DFT results

a freestanding 2H-phase WSe₂ monolayer with one Se atom replaced by Cl under 2% in-plane biaxial tension was studied in rev-vdW-DF2 (remark: depends on the cell's size; a carrier spreads over the cell; such values missed their lab check), where its transition level above valence band (+1/0) equals 0.97 eV, its transition level below conduction band (+1/0) equals 0.40 eV and its transition level relative to the vacuum level (+1/0) equals -4.43 eV.
Within r²SCAN with HSE06 band edges, the point defect Fe_B in cubic BN in F4̄3m, no. 216 (remark: less sure for a partly filled d or f shell; the host's gap may be too narrow; this method missed its lab check) is found to have a transition level above valence band (+1/0) of 2.25 eV, a transition level below conduction band (+1/0) of 3.54 eV, a transition level above valence band (0/-1) of 3.57 eV and a transition level below conduction band (0/-1) of 2.22 eV.